r2SCAN run on K2Li4SrGe8Si16P24 in P4/m finished: G-modulus = 21 GPa, Young's modulus = 51 GPa
a learned potential (on structures that it relaxed and DFT didn't) run on rhombohedral Ni2FeSbO6 in R3, #146, ion: Cu, by: interstitial, directions: 1 finished: lowest barrier to long-range interstitial Cu migration from a machine-learned interatomic potential = 1.40 eV